DFT results

HSE06 hybrid DFT run on As2BaIn4P2Sr3 (space group Cm, #8), 2/2 SL (remark: doubtful) finished: average DOS within approximately ±0.4 eV of the Fermi level = 0.187 states/eV per atom
DFT (PBEsol) run on InSb2 (space group P6/mmm, #191) finished: average DOS within approximately ±0.4 eV of the Fermi level = 0.506 states/eV per atom
DFT (PBEsol) run on AuIn3Pt (space group P2/c, #13), 2/2 SL finished: average DOS within approximately ±0.4 eV of the Fermi level = 0.312 states/eV per atom
OFR2 run on AlSb (space group P63/mmc, #194) finished: average DOS within approximately ±0.4 eV of the Fermi level = 0.355 states/eV per atom
r2SCAN meta-GGA run on CSi4Sn (space group Cm, #8) (remark: doubtful: the k-mesh, or the interpolation on it, may be too coarse) finished: average DOS within approximately ±0.4 eV of the Fermi level = 0.134 states/eV per atom
MS0 run on MoNbW6 (space group Pmmm, #47), 1/1 SL finished: average DOS within approximately ±0.4 eV of the Fermi level = 0.442 states/eV per atom
DFT-LDA run on PdSbTm (space group F-43m, #216) finished: average DOS within approximately ±0.4 eV of the Fermi level = 3.345 states/eV per atom, spin polarisation near the Fermi level = -85.13 %, max. atomic spin moment ms = 1.449 μ_B
rSCAN run on Hf4Ir3Rh3 (space group Cmmm, #65), 1/1 SL finished: average DOS within approximately ±0.4 eV of the Fermi level = 0.660 states/eV per atom